DFT results

Compound, Symmetry, Functional, Result
Ga8 Pd3 Y3, "C2/m, monoclinic", r2SCAN meta-GGA, unscreened plasma energy of free electrons 3.41 eV; least unscreened plasma energy over polarisations 2.62 eV; lowest plasmon 14.29 eV; plasmonic quality −ε1/ε2 at 633 nm 0.21; sunlight absorbed by an opaque piece 39 %; daylight through a 10 nm film 21 %
Np1 Rb2 S6 Sr2, "C2/m, monoclinic", HSE06 hybrid DFT, theoretical least direct gap 1.76 eV
Li1 Na3 Se6 U2, "C2/m, monoclinic", r²SCAN+rVV10, states at the Fermi level per eV per atom of its element (U 6d) 0.059; states at the Fermi level per eV per atom of its element (U 5f) 0.91; states at the Fermi level per eV per atom of its element (Se 4p) 0.044
BaCu2Si, Cmcm, r2SCAN meta-GGA, permittivity at 633 nm (ε1) 0.74; permittivity at 633 nm (ε2) 9.9
B1 Pt1, "R-3m, rhombohedral", r2SCAN meta-GGA, resistivity times mean free path along worst axis 39.8 ×10⁻¹⁶ Ω m²
Br1 Ge1 La1 Mg1, "R-3m, rhombohedral", r²SCAN+rVV10, distance to the next valence band 0.00 eV
Ge2 Mn1 O6 Zn1, "P2₁/c, monoclinic", r²SCAN+U, theoretical band gap 1.73 eV
FrNiCoF6, Imma, HSE06 hybrid DFT, theoretical least direct gap 2.39 eV; theoretical band gap with spin-orbit coupling 2.27 eV
Cr1 Fe1 Ga2 Rh4, "P4/mmm, tetragonal", r2SCAN meta-GGA, field gradient Vzz (Cr) -0.08 ×10²¹ V/m²; field gradient's asymmetry (Cr) 0.00; quadrupole coupling size (Cr) 0.280 MHz; highest NQR line (Cr) 0.140 MHz; field gradient Vzz (Fe) 0.61 ×10²¹ V/m²; field gradient's asymmetry (Fe) 0.00
Al5 Zn4, "I4/mmm, tetragonal", r2SCAN meta-GGA, states at the Fermi level 0.35 per eV per atom
Fe2 O12 P3 Sn1, "R-3c, rhombohedral", r²SCAN+U, elastic constant (C11) 221 GPa; elastic constant (C12) 101 GPa; elastic constant (C13) 88.3 GPa; elastic constant (C33) 213 GPa; elastic constant (C44) 46.8 GPa; elastic constant (C14) 1.8 GPa
Cu1 Ir1 Mg2 O6, "P1, triclinic", r2SCAN meta-GGA, "sizes of spin moments (with spin-orbit coupling, Cu) 0.63 μB; sizes of spin moments (with spin-orbit coupling, Ir) 0.84 μB"
Na1 Np1 Pd1 Se3, "P2₁/m, monoclinic", r²SCAN+rVV10, largest spin moment within a sphere 3.14 μB
Na2Ba2BiSb, P-6m2, r²SCAN+rVV10, mean Bader charge (Na) 0.76 e; mean Bader charge (Ba) 1.26 e; mean Bader charge (Bi) -2.00 e; mean Bader charge (Sb) -2.04 e
Ca2 Ni1 Pt1 Zn1, "Imm2, orthorhombic", r2SCAN meta-GGA, states at Fermi level with spin-orbit coupling 0.47 per eV per atom; cohesive energy with spin-orbit coupling 3.65 eV/atom
Ag1 Pd5 Zn6, "Cmmm, orthorhombic", r2SCAN meta-GGA, interband ε2 (0.5 eV) 27; interband ε2 (0.75 eV) 18; interband ε2 (1 eV) 15; interband ε2 (1.25 eV) 12; interband ε2 (1.5 eV) 9.1; interband ε2 (2 eV) 7.3
Al1 I1 Se1, "Pca2₁, orthorhombic", r²SCAN+rVV10, "electrons per atom (filled shells, Al 3p) 1.7; electrons per atom (filled shells, Se 4p) 4.6; band centre from the valence band top (filled shells, Se 4p) -2.83 eV; electrons per atom (filled shells, I 5p) 5.3; band centre from the valence band top (filled shells, I 5p) -1.22 eV"
Fe2 Si3, "P-3m1, trigonal", r2SCAN meta-GGA, absorption of a small sphere in water (400 to 700 nm) 17 μm²/μm³; absorption of a small sphere in water (700 to 1350 nm) 8.5 μm²/μm³
Au1 Li2 Sb1, "F-43m, cubic", r2SCAN meta-GGA, plasma frequency 1.56 eV; rms Fermi velocity 5.62 ×10⁵ m/s; resistivity times mean free path 119 ×10⁻¹⁶ Ω m²
Bi3 La1 O16 V4, "C222, orthorhombic", HSE06 hybrid DFT, theoretical band gap with spin-orbit coupling 3.71 eV
Dy1 Ge1 Pd1, "Imm2, orthorhombic", r2SCAN meta-GGA, volume 19.3 Å³/atom
HfMn2Pt8, C2/m, r2SCAN meta-GGA, resistivity times mean free path along worst axis 28.7 ×10⁻¹⁶ Ω m²
Pt, "I4/mmm, tetragonal", r2SCAN meta-GGA, absorption of a small sphere in water (400 to 700 nm) 11 μm²/μm³; absorption of a small sphere in water (700 to 1350 nm) 1.4 μm²/μm³
Bi1 Nd2 O2, "I4/mmm, tetragonal", r2SCAN meta-GGA, states at the Fermi level per eV per atom of its element (Nd 5d) 0.060; states at the Fermi level per eV per atom of its element (Bi 6s) 0.013; states at the Fermi level per eV per atom of its element (Bi 6p) 0.50; states at the Fermi level per eV per atom of its element (O 2p) 0.014
C₁₃H₁₆O₂, "P2₁, monoclinic", r²SCAN+rVV10 shifted to the HSE06 gap, refractive index at long wavelengths 1.66; electronic permittivity 2.75; refractive index at 589 nm 1.68; birefringence at long wavelengths 0.140; birefringence at 589 nm 0.162; Abbe number 41
Sr2Ir4GeAs3, P-4m2, r2SCAN meta-GGA, "electrons per atom (filled shells, Ir 5d) 8.1; band centre from the Fermi level (filled shells, Ir 5d) -3.10 eV; electrons per atom (filled shells, Ge 4s) 1.5; band centre from the Fermi level (filled shells, Ge 4s) -9.28 eV; electrons per atom (filled shells, Ge 4p) 2.9; band centre from the Fermi level (filled shells, Ge 4p) -3.88 eV"
Cr1 Li1 O14 P4 V1, "P1, triclinic", r²SCAN+U shifted to the HSE06 gap, refractive index at 589 nm (at 54° from b) 1.76; refractive index at 589 nm (at 42° from b) 1.86; refractive index at 589 nm (at 39° from c) 1.88
Cr1 Ru2 Sb1, "Fm-3m, cubic", r2SCAN meta-GGA, states at the Fermi level per eV per atom of its element (Ru 4d) 0.81; states at the Fermi level per eV per atom of its element (Cr 3d) 1.25; states at the Fermi level per eV per atom of its element (Sb 5s) 0.007; states at the Fermi level per eV per atom of its element (Sb 5p) 0.098
IrPtZnGa, F-43m, r2SCAN meta-GGA, wavelength (dip in reflectance) 400 nm; reflectance (dip in reflectance) 33 %
Ba1 In2 Sr1, "P4/mmm, tetragonal", r2SCAN meta-GGA, quadrupole coupling size (Sr) 18.2 MHz; highest NQR line (Sr) 3.03 MHz; field gradient Vzz (In) -1.62 ×10²¹ V/m²; field gradient's asymmetry (In) 0.00; quadrupole coupling size (In) 30.2 MHz; highest NQR line (In) 5.04 MHz
I4 Ra1 Sr1, "R-3m, rhombohedral", r²SCAN+rVV10, volume 45.9 Å³/atom
Nb2 Ti3 Zr2, "C2/m, monoclinic", r2SCAN meta-GGA, quadrupole coupling size (Nb) 13.2 MHz; highest NQR line (Nb) 2.07 MHz